Simulation summary

| Formula | Space group | Theory | Remark | Formation energy per atom [eV atom⁻¹] |
|---|---|---|---|---|
| EuTaS<sub>4</sub> | C2/c, #15 | DFT (PBEsol) | - | -1.2 |
| SrPtSn<sub>3</sub> | I4mm, #107 | PET-OMat-S (machine-learned potential) | - | -0.6 |
| Ta3Ti3In2 | I4mm | SOGGA | - | -0.1 |
| W<sub>2</sub>MoTe<sub>6</sub> | P-6m2, #187 | PET-OMat-S (machine-learned potential) | doubtful: it includes the strain energy of another functional's geometry | -0.1 |
| Nb<sub>5</sub>W<sub>4</sub>Mo | P4/mmm, #123 | optB88-vdW | doubtful: it includes the strain energy of another functional's geometry | -0.1 |
| YCr<sub>2</sub>AlO<sub>6</sub> | R3, #146 | r²SCAN+rVV10 | - | -3.0 |
| BaEr<sub>2</sub>MnO<sub>5</sub> | Immm, #71 | DFT (PBEsol) | - | -2.8 |
| K2Li4UO6 | P-3m1 | hybrid DFT (HSE06) | - | -2.2 |